Simulation summary

| crystal | space group | system | functional | remark | E$_{rel}$ (reference: P3m1 ordering, 17% unlike pairs) [meV/atom] |
|---|---|---|---|---|---|
| Ga$_4$Se$_3$S | P3m1 | P3m1 atomic arrangement with 0% mixed pairs | PBEsol+D3 | doubtful: it includes the strain energy of another functional's geometry | -0.023 |
| AlGa$_2$As$_3$ | P6$_3$mc | - | r2SCAN+D3(BJ) | doubtful: it includes the strain energy of another functional's geometry | 0.874 |
| Sc2GaN3 | P63/mmc | - | PET-MAD-S 1.6 (machine-learned potential) | - | -22.08 |
| Al$_2$GaN$_3$ | P6$_3$mc | - | DFT (PBE) | doubtful: it includes the strain energy of another functional's geometry | 0.915 |
| AlInP$_2$ | P3m1 | P3m1 atomic arrangement with 33% mixed pairs | PET-MAD-S 1.6 (machine-learned potential) | - | -0.093 |
| GaAlN2 | P3m1 | P3m1 order with 50% unlike pairs | PET-OMat-S (machine-learned potential) | - | 1.064 |
| ZnMgO$_2$ | R3m | - | DFT (PBEsol) | - | -8.136 |
| SnSiGe$_2$ | P3m1 | P3m1 atomic arrangement with 33% mixed pairs | hybrid DFT (HSE06) | doubtful: it includes the strain energy of another functional's geometry | 1.533 |
| Ga2AlSb3 | P63mc | - | r2SCANh | doubtful: it includes the strain energy of another functional's geometry | 0.996 |
| Ga3PAs2 | P3m1 | P3m1 order with 33% unlike pairs | DFT (PBE) | - | 0.086 |
| In$_4$Se$_3$S | P3m1 | P3m1 atomic arrangement with 0% mixed pairs | hybrid DFT (HSE06) | doubtful: it includes the strain energy of another functional's geometry | 0.139 |
| AlGa$_2$N$_3$ | P3m1 | P3m1 atomic arrangement with 33% mixed pairs | optB88-vdW | doubtful: it includes the strain energy of another functional's geometry | -0.168 |